DFT results

Ge4Si5C3 (P3m1) / r2SCAN+D3(BJ)+SOC / N(E) within ~0.4 eV of EF 0.136 states/eV per atom
Fe3Ir, (100) slab, ~8 Å slab cut parallel to {0001} of the hexagonal parent structure, with Ru occupying the outermost Fe sites / TASK / net magnetization 0.95 μ_B/atom